{"formula": "zinc manganese sulfide ZnMnS2", "sg": "I-42d", "case": "temperature: 300", "xc": "HSE06 hybrid DFT", "remark": "without scattering by spins", "lattice thermal conductivity in its best direction at 300 K by the Boltzmann equation in HSE06 [W/(m K)]": 26.20, "mean lattice thermal conductivity with one isotope of each element at 300 K by the Boltzmann equation in HSE06 [W/(m K)]": 25.36, "lattice thermal conductivity along a at 300 K by the Boltzmann equation in HSE06 [W/(m K)]": 23.28, "lattice thermal conductivity along b at 300 K by the Boltzmann equation in HSE06 [W/(m K)]": 23.28, "lattice thermal conductivity along c at 300 K by the Boltzmann equation in HSE06 [W/(m K)]": 26.20}
{"formula": "ordered Mg0.5Zn0.5O", "sg": "P-4m2", "case": "temperature: 300", "xc": "HSE06 hybrid DFT", "lattice thermal conductivity in its best direction at 300 K by the Boltzmann equation in HSE06 [W/(m K)]": 48.53, "mean lattice thermal conductivity with one isotope of each element at 300 K by the Boltzmann equation in HSE06 [W/(m K)]": 47.93, "share of the heat-carrying phonons' scattering that is by four-phonon collisions at 300 K by the Boltzmann equation in HSE06 [%]": 5.0, "free path beyond which half of the heat is carried at 300 K by the Boltzmann equation in HSE06 [nm]": 90.7, "lattice thermal conductivity along a at 300 K by the Boltzmann equation in HSE06 [W/(m K)]": 48.53, "lattice thermal conductivity along b at 300 K by the Boltzmann equation in HSE06 [W/(m K)]": 48.53}
{"formula": "AcCdPO", "sg": "P4/nmm", "case": "temperature: 300", "xc": "HSE06 hybrid DFT", "lattice thermal conductivity in its best direction at 300 K by the Boltzmann equation in HSE06 [W/(m K)]": 8.74, "mean lattice thermal conductivity with one isotope of each element at 300 K by the Boltzmann equation in HSE06 [W/(m K)]": 6.73, "share of the heat-carrying phonons' scattering that is by four-phonon collisions at 300 K by the Boltzmann equation in HSE06 [%]": 9.2, "free path beyond which half of the heat is carried at 300 K by the Boltzmann equation in HSE06 [nm]": 27.8, "lattice thermal conductivity along a at 300 K by the Boltzmann equation in HSE06 [W/(m K)]": 8.74, "lattice thermal conductivity along b at 300 K by the Boltzmann equation in HSE06 [W/(m K)]": 8.74}
{"formula": "magnesium nickel oxide MgNiO2", "sg": "R-3m", "case": "temperature: 300", "xc": "HSE06 hybrid DFT", "remark": "without scattering by spins", "lattice thermal conductivity in its best direction at 300 K by the Boltzmann equation in HSE06 [W/(m K)]": 25.56, "mean lattice thermal conductivity with one isotope of each element at 300 K by the Boltzmann equation in HSE06 [W/(m K)]": 25.29, "lattice thermal conductivity along a at 300 K by the Boltzmann equation in HSE06 [W/(m K)]": 25.56, "lattice thermal conductivity along b at 300 K by the Boltzmann equation in HSE06 [W/(m K)]": 25.56, "lattice thermal conductivity along c at 300 K by the Boltzmann equation in HSE06 [W/(m K)]": 20.82}
{"formula": "zircon-type scandium phosphate", "case": "temperature: 300", "xc": "HSE06 hybrid DFT", "lattice thermal conductivity in its best direction at 300 K by the Boltzmann equation in HSE06 [W/(m K)]": 19.76, "mean lattice thermal conductivity with one isotope of each element at 300 K by the Boltzmann equation in HSE06 [W/(m K)]": 15.21, "share of the heat-carrying phonons' scattering that is by four-phonon collisions at 300 K by the Boltzmann equation in HSE06 [%]": 6.8, "free path beyond which half of the heat is carried at 300 K by the Boltzmann equation in HSE06 [nm]": 23.6, "lattice thermal conductivity along a at 300 K by the Boltzmann equation in HSE06 [W/(m K)]": 12.88, "lattice thermal conductivity along b at 300 K by the Boltzmann equation in HSE06 [W/(m K)]": 12.88}
{"formula": "CaAlTiN3", "sg": "Cc", "case": "temperature: 300", "xc": "HSE06 hybrid DFT", "lattice thermal conductivity in its best direction at 300 K by the Boltzmann equation in HSE06 [W/(m K)]": 18.26, "mean lattice thermal conductivity with one isotope of each element at 300 K by the Boltzmann equation in HSE06 [W/(m K)]": 16.47, "share of the heat-carrying phonons' scattering that is by four-phonon collisions at 300 K by the Boltzmann equation in HSE06 [%]": 3.4, "free path beyond which half of the heat is carried at 300 K by the Boltzmann equation in HSE06 [nm]": 91.6, "lattice thermal conductivity along a at 300 K by the Boltzmann equation in HSE06 [W/(m K)]": 15.41, "lattice thermal conductivity along b at 300 K by the Boltzmann equation in HSE06 [W/(m K)]": 15.41}
{"formula": "Zn2SnON2", "sg": "I-4m2", "case": "temperature: 300, grain: 20", "xc": "HSE06 hybrid DFT", "lattice thermal conductivity in its best direction at 300 K by the Boltzmann equation in HSE06 [W/(m K)]": 58.83, "mean lattice thermal conductivity with one isotope of each element at 300 K by the Boltzmann equation in HSE06 [W/(m K)]": 59.21, "share of the heat-carrying phonons' scattering that is by four-phonon collisions at 300 K by the Boltzmann equation in HSE06 [%]": 6.7, "free path beyond which half of the heat is carried at 300 K by the Boltzmann equation in HSE06 [nm]": 224.8, "lattice thermal conductivity along a at 300 K by the Boltzmann equation in HSE06 [W/(m K)]": 58.83, "lattice thermal conductivity along b at 300 K by the Boltzmann equation in HSE06 [W/(m K)]": 58.83}
{"formula": "zinc-blende ZnS", "case": "temperature: 300", "xc": "HSE06 hybrid DFT", "lattice thermal conductivity in its best direction at 300 K by the Boltzmann equation in HSE06 [W/(m K)]": 35.46, "mean lattice thermal conductivity with one isotope of each element at 300 K by the Boltzmann equation in HSE06 [W/(m K)]": 39.56, "share of the heat-carrying phonons' scattering that is by four-phonon collisions at 300 K by the Boltzmann equation in HSE06 [%]": 17.5, "free path beyond which half of the heat is carried at 300 K by the Boltzmann equation in HSE06 [nm]": 305.5, "lattice thermal conductivity along a at 300 K by the Boltzmann equation in HSE06 [W/(m K)]": 35.46, "lattice thermal conductivity along b at 300 K by the Boltzmann equation in HSE06 [W/(m K)]": 35.46, "experiment": "thermal conductivity 27 W/(m K) (cubic, single crystal, undoped)"}